Within DFT (r2SCAN), rhombohedral BeCs4As2 (space group R-3m) is found to have a hole mass (harmonic mean over directions) of 1.305 m_e.
Within BEEF-vdW, orthorhombic In2Ti3Al3 (space group Amm2) (cell parameters taken from Mg3Ti3In2) is found to have a magnetic moment of 0.1 μB per atom.